Calculated properties

## KCuAs in P63/mmc
SevenNet-l3i5 (machine-learned potential) results
E<sub>f</sub>: -0.23 eV/atom

## cubic B<sub>4</sub>NP<sub>3</sub> in P-43m
SevenNet-l3i5 (machine-learned potential) results
E<sub>f</sub>: -0.30 eV/atom

## fcc Ni
revPBE results
total magnetic moment per atom: 0.67 Bohr magnetons per atom
experimental value: saturation moment per atom = 0.61 μB (fcc, 0 K)

## orthorhombic Cl<sub>2</sub>CsNa in Cmcm
DFT (r2SCAN) results
average volume per atom: 30.8 Å³/atom

## 3R-TaS2 in R3m, at 0.5 GPa
r²SCAN+rVV10 results
calculated band gap: 0.00 eV

## trigonal Ge<sub>3</sub>Sn in P3m1, uniaxial strain ∥ [0001]: +0.5%
MACE-MPA-0 (machine-learned potential) results
average volume per atom: 26.3 Å³/atom

## monoclinic Ba<sub>5</sub>Cr<sub>5</sub>O<sub>14</sub> in C2/m
PBE+U results
average volume per atom: 14.7 Å³/atom

## In<sub>2</sub>SSe, 2D sheet
DFT (PBEsol) results
remark: doubtful
VBM depth below vacuum: 6.29 eV

## rhombohedral LiMoN<sub>2</sub> in R-3m, lattice fixed to that of LiMoO<sub>2</sub>
DFT (PBEsol) results
calculated band gap: 0.00 eV

## rhombohedral AlAs<sub>2</sub>B<sub>3</sub>N<sub>2</sub> in R3m
DFT (PBEsol) results
density of states within about 0.2 eV of the Fermi energy: 0.077 states/eV per atom

## monoclinic Ge<sub>2</sub>SeSn<sub>2</sub>Te<sub>3</sub> in Pm
GLLB-SC results
calculated band gap: 0.70 eV

## hexagonal GeSi in P6<sub>3</sub>/mmc
PET-MAD-S 1.6 (machine-learned potential) results
average volume per atom: 17.7 Å³/atom

## rhombohedral Al<sub>2</sub>C<sub>3</sub>Zr<sub>5</sub> in R-3m, uniaxial strain ∥ [0001]: -0.8%
DFT (PBEsol) results
density of states within about 0.2 eV of the Fermi energy: 0.288 states/eV per atom
strain energy E<sub>s</sub>: 0.771 meV atom⁻¹
axial stress under uniaxial loading (tensile positive): -1.838 GPa

## monoclinic Al<sub>2</sub>N<sub>7</sub>Sc<sub>5</sub> in C2/m
DFT (PBEsol) results
average of the 6 shortest interatomic distances from the Al site: 2.127 Å

## zuktamrurite (FeP<sub>2</sub>), +4.5% equibiaxial strain in (001), other strain components zero
DFT (PBEsol) results
remark: doubtful
strain energy E<sub>s</sub>: 78.12 meV atom⁻¹

## tetragonal Pb<sub>2</sub>SeTe in P4/mmm
rSCAN results
remark: doubtful: it includes the strain energy of another functional's geometry
E<sub>f</sub>: -0.54 eV/atom

## LiF in Fm-3m, +0.8% uniaxial strain along [001]
DFT-LDA results
calculated minimum direct band gap: 9.639 eV
experimental value: unstrained LiF (NaCl structure, Fm-3m): band gap = 13.6 eV

## hexagonal Si<sub>2</sub>W in P6/mmm
DFT (PBEsol) results
total DOS at the Fermi energy: 0.415 states/eV per atom
average band velocity magnitude at E<sub>F</sub>: 8.005 10⁵ m/s

## orthorhombic BiN<sub>3</sub>Sc<sub>2</sub> in Immm
hybrid DFT (HSE06) results
calculated band gap: 1.17 eV

## orthorhombic Ag<sub>5</sub>NiSn<sub>2</sub> in Pmm2, at a pressure of 9 GPa
DFT-LDA results
cell length a: 4.514 Å
b-axis lattice constant: 5.565 Å
c-axis lattice parameter: 4.980 Å
mass per unit volume: 11.09 g/cm^3
average nearest-neighbor distance: 2.720 Å
minimum first-shell coordination distance d<sub>min</sub> of Sn: 2.660 Å

## monoclinic C<sub>6</sub>Ta<sub>4</sub>TiW in C2/m, (100) in-plane biaxial strain of -2.4%
DFT (PBE) results
density of states within about 0.4 eV of the Fermi energy: 0.326 states/eV per atom
strain energy E<sub>s</sub>: 24.84 meV atom⁻¹
mean in-plane stress (negative in compression): -15.61 GPa

## monoclinic Ge<sub>3</sub>Se<sub>2</sub>SnTe<sub>2</sub> in Pm
DFT-LDA results
remark: doubtful: it includes the strain energy of another functional's geometry
E<sub>f</sub>: -0.15 eV/atom

## tetragonal Cl<sub>7</sub>Co<sub>2</sub>K<sub>3</sub> in I4/mmm
hybrid DFT (HSE06) results
maximum local spin moment: 2.715 Bohr magnetons

## Ga7P4Sb3 in Cm, -1.5% biaxial strain in the (001) plane
DFT (PBE) results
cell length a: 13.42 Å
b-axis lattice constant: 4.047 Å
c-axis lattice parameter: 12.39 Å
mass per unit volume: 4.849 g/cm^3
average nearest-neighbor distance: 2.432 Å
minimum first-shell coordination distance d<sub>min</sub> of Sb: 2.595 Å